Q: What does HSE06 give for orthorhombic Mn2SiSe4 (space group Cmmm, #65)?
A: The Hill-averaged shear modulus GH is 33.99 GPa, the Young's modulus E in the Hill approximation is 84.49 GPa, the largest local magnetic moment (spin contribution) is 4.522 μB, the Hill-averaged Poisson ratio is 0.243, the longitudinal sound velocity vl (polycrystalline) is 4.513 km s⁻¹ and the S-wave velocity of the polycrystalline material is 2.630 km s⁻¹.